Formula & Space group & Functional & Formation energy [eV/atom] & lab value \\
\hline
half-Heusler TaRuSb & - & rev-vdW-DF2 & -0.32 & - \\
sodium pyrosulfate (Na$_{2}$S$_{2}$O$_{7}$) & C2, no. 5 & DFT-r2SCAN & -1.70 & Na2S2O7 (P-1): formation enthalpy = -1925.1 kJ/mol, or -1.8138 eV/atom (298 K) \\
O3 Sb1 Y1 & Pnma, no. 62 & DFT-r2SCAN & -2.57 & - \\
Co3 Cu1 Pt4 & P4/mmm, no. 123 & DFT-r2SCAN & -0.15 & - \\
Ca2PtAu & Fm-3m & DFT-r2SCAN & -0.89 & - \\
Gd5 Mn2 O12 & C2/m, no. 12 & DFT-PBE & -2.87 & - \\
H6 Th1 Ti2 & R$\bar{3}$m, no. 166 & DFT-PBEsol & -0.59 & - \\
As1 Ba1 H1 Mg1 & P6$_{3}$mc, no. 186 & DFT-r2SCAN & -0.98 & - \\